Formula & System & Functional & Remark & Shortest molybdenum–cobalt distance, from the molecule to the surface [Å] & Shortest oxygen–cobalt distance, from the molecule to the surface [Å] & Shortest chlorine–cobalt distance, from the molecule to the surface [Å] & Maximum relative elongation of the molecule's Mo–Cl bonds on adsorption [%] & net molecular charge in the adsorbed state (Bader partitioning) [e] \\
\hline
clean cobalt (0001) surface & MoOCl4 adsorbed, 0.84 nm² cell & r2SCAN+rVV10 & the adsorbed molecule has a nearly broken bond & 2.47 & 1.95 & 2.33 & 22 & -1.73 \\